Simulation summary

r2SCAN gives Ti2SiGeO8 in I-4m2 (in the unit cell of Zr2SiGeO8) a directionally averaged hole effective mass (harmonic mean) of 2.667 m_e and a median photon energy of the optical transitions of 5.216 eV.